We ran PBE on HfSn3O8 in No. 65 (-1.5% biaxial strain in the (001) plane, other dimensions held) and found that its low-frequency dielectric constant is 15.

When t-Te (+3.6% uniaxial strain along [0001]) is calculated with rev-vdW-DF2, the energy difference ΔE with respect to the unstrained lattice is 6.267 meV/atom and the uniaxial normal stress (compression negative) is 1.693 GPa.

When Zr7C3N4 in No. 12 (+0.8% biaxial strain in the (001) plane) is calculated with PBE, the volume is 13 Å3/atom.

When Cs2Tl2I3Cl3 in No. 160 (+0.5% biaxial strain in the (0001) plane) is calculated with PBEsol, the (0001) out-of-plane strain is -0.635 %.

We ran r²SCAN on a freestanding sheet of CaSnO2 and found that its electron affinity χ is 1.8 eV.

When InGaSe2 in No. 187 is calculated with HSE06@PBE, the theoretical E_gap is 1.1 eV.

When osbornite (TiN) (at 3 GPa) is calculated with GFN1-xTB (tight binding) (remark: without LO-TO splitting), the maximum zone-center phonon frequency (no LO-TO splitting) is 294 cm⁻¹.

We ran PBEsol on Ru6Ir in No. 164 (at 6 GPa) and found that its lattice parameter a is 2.679 angstrom, its lattice parameter c is 29.72 angstrom, its calculated density is 14.36 g/cc, its average distance from each atom to its closest neighbor is 2.614 angstrom, its min. Ru–1NN distance is 2.586 angstrom and its longest Ru bond length in the first coordination shell is 2.679 angstrom.

When ZrNbCN in No. 160 is calculated with r²SCAN, the mean density of states in a window of roughly ±0.2 eV centred on EF is 0.327 states/eV per atom and the Fermi velocity averaged over the Fermi surface is 6.703 10⁵ m/s.

When Ge2Bi2Se2Te3 in Cm is calculated with PBEsol, the volume is 29 Å3/atom.

We ran PBEsol on RbKS3 in No. 36 (-1.5% uniaxial strain along [001]) and found that its energy difference ΔE with respect to the unstrained lattice is 0.409 meV/atom and its uniaxial normal stress (compression negative) is -0.279 GPa.

When YScAl4N6 in No. 8 (-1.5% biaxial strain in the (001) plane) is calculated with PBE, the orientationally averaged effective hole mass (harmonic average) is 0.493 m_e, the energy difference ΔE with respect to the unstrained lattice is 3.117 meV/atom and the avg. in-plane stress (+ = tension) is -3.561 GPa.

We ran r²SCAN on SnSi2O6 in No. 5 (at 9 GPa) and found that its electron band mass is 0.51 m_e.

We ran PBE on Zn3STe2 in No. 21 (+1.2% biaxial strain in the (001) plane) and found that its electron band mass is 0.09 m_e.

We ran PET-OMat-S (machine-learned potential) on Fe4SbAs in No. 99 and found that its C44 is 11.44 GPa.

We ran PET-OMAD-S (machine-learned potential) on Sn2CdSe3 in No. 164 and found that its volume is 25 Å3/atom.

When HfSn2SiO8 in No. 65 (-1.5% biaxial strain in the (001) plane) is calculated with PBE, the electron band mass is 0.28 m_e.

When W5Co in No. 65 (at 5 GPa) is calculated with PBEsol, the magnetization M is 0.3 Bohr magnetons per atom.

When ThCr2Si2-type LaCo2P2 (spins alternating (100) planes) is calculated with PBEsol, the volume is 15 Å3/atom.

We ran rev-vdW-DF2 on Tl2Te5 in No. 87 and found that its bulk elastic modulus is 20 GPa.

When GeSnO2 in P4mm is calculated with GLLB-SC, the theoretical E_gap is 1.4 eV.

We ran PBE+U on H2TaNbO6 in R3 and found that its theoretical minimum direct band gap is 2.833 eV.

When NbMnCoAl in No. 216 (-1.5% biaxial strain in the (001) plane) is calculated with r²SCAN, the theoretical E_gap is 0.3 eV.

We ran r²SCAN on a sheet of W3S5Se (+0.75% uniaxial strain along a shortest lattice vector) (remark: doubtful) and found that its orientationally averaged effective hole mass (harmonic average) is 2.282 m_e.

When Ta2O5 in Pmm2 (+2% biaxial strain in the (001) plane, other dimensions held) is calculated with RPBE, the theoretical E_gap is 1.8 eV. Measurements on unstrained Ta2O5 (phase not stated) find a band gap of 4.0 eV.

When Y4As2S3 in No. 187 is calculated with MACE-MPA-0+D3(BJ) (machine-learned potential), the C44 is 24.53 GPa, the ν_VRH is 0.334, the longitudinal wave velocity of the polycrystalline aggregate is 4.866 km/s, the transverse acoustic velocity vT in polycrystalline form is 2.427 km/s and the Debye temperature from elastic constants is 277.3 K.

We ran r2SCAN+rVV10 on Ga2SeS in No. 156 (-3% biaxial strain in the (0001) plane) and found that its orientationally averaged effective hole mass (harmonic average) is 0.391 m_e.

When YScP2 in No. 123 is calculated with r²SCAN, the mean density of states in a window of roughly ±0.2 eV centred on EF is 0.083 states/eV per atom.

When Au2AgPb in No. 187 (at 0.5 GPa) is calculated with PET-OMAD-S (machine-learned potential), the volume is 22 Å3/atom.

When SnC in No. 186 (+2% biaxial strain in the (0001) plane) is calculated with r²SCAN, the (0001) out-of-plane strain is -0.663 %.

When MoRu11 in No. 155 is calculated with PET-OMAD-S (machine-learned potential), the volume is 13 Å3/atom.

When YMn2Sb2 in P-3m1 (at 6 GPa) is calculated with LDA, the magnetization M is 0.0 Bohr magnetons per atom.